DFT results

## film of Pnma Cr$_3$C(011) on Pna2$_1$ MgSiN$_2$(010), lattice match 3
r2SCAN+rVV10 results
minimum interfacial distance: 1.92 Å
interface dipole: 1.20 eV

## HgI$_2$/BiTeI bilayer
HSE06 with r2SCAN's spin-orbit shift results
calculated bandgap of the bottom layer: 1.17 eV
calculated bandgap of the top layer: 2.56 eV

## film of Cmcm ZrSi$_2$(021) on R3m CsGeI$_3$(11$\bar{2}$0)
r2SCAN+rVV10 results
minimum interfacial distance: 2.46 Å
interface dipole: 0.0486 eV

## film of Pmc2$_1$ AlGaN$_2$(010) [wurtzite (10-10)] on Fm$\bar{3}$m PbSe(100)
r2SCAN+rVV10 results
ideal work of separation: 0.865 J m-2
minimum interfacial distance: 2.43 Å
interface dipole: 0.600 eV

## film of Pm$\bar{3}$m Mg$_3$NF$_3$(100) on Fm$\bar{3}$m CaSe(100)
r2SCAN+rVV10 results
ideal work of separation: 0.996 J m-2
minimum interfacial distance: 2.56 Å
interface dipole: -0.268 eV

## β-(In$_{0.125}$Ga$_{0.875}$)$_2$O$_3$/β-Al$_{1.25}$In$_{0.25}$Ga$_{0.5}$O$_3$ heterojunction grown on β-Ga$_2$O$_3$(010)
a dielectric-dependent hybrid + SOC results
electron barrier from the first layer into the second layer: 0.971 eV
calculated bandgap of the first layer: 4.85 eV
calculated bandgap of the second layer: 5.92 eV

## Si0.0625Ge0.9375/Si0.21875Ge0.78125 on Si0.21875Ge0.78125(001)
HSE06 + SOC results
electron barrier from the first layer into the second layer: -0.00706 eV
hole barrier from the first layer into the second layer: 0.162 eV
calculated bandgap of the first layer: 0.778 eV
calculated bandgap of the second layer: 0.933 eV

## film of P6$_3$/mmc Tb(0001) on P6$_3$/mmc TaS$_2$(0001)
r2SCAN+rVV10 results
ideal work of separation: 3.24 J m-2
minimum interfacial distance: 2.67 Å
contact potential difference Φ(film) − Φ(substrate): -2.81 eV

## Cu$_3$ScO$_6$ [Cmmm, orthorhombic]
r2SCAN results
formation energy: -1.38 eV atom⁻¹

## film of Pm$\bar{3}$m KNiF$_3$(110) on F$\bar{4}$3m GaAs(110), lattice match 2
r2SCAN+rVV10 results
ideal work of separation: 0.822 J m-2
minimum interfacial distance: 2.05 Å
interface dipole: -0.734 eV

## I4/mmm Cs$_2$HgO$_2$(110) on F$\bar{4}$3m GaAs(110)
r2SCAN+rVV10 with HSE06 band edges results
hole barrier from the film into the substrate: -1.35 eV
electron barrier from the substrate into the film: 0.748 eV

## Co(0001) bonded to AlF$_3$(01$\bar{1}$2)
r2SCAN+rVV10 results
separation between the metal and substrate slabs: 2.10 Å